Calculations on one excess Ta atom in hydrogenated a-SiCN at 39 at.% H (q = 0, ensemble mean over amorphous models, lowest-energy site in each) with r²SCAN (remark: the glass is a bond-switching model) yield a Bader charge of Ta of 2.00 e and a net spin moment of 1 μB.